Simulation summary

With r2SCAN, we obtain for the C-N pair (interstitial C and interstitial N) in Ru (P6₃/mmc) (supercell, N_sites = 96) a distance between the carbon and nitrogen atoms in the most energetically favorable arrangement found of 4.29 Å.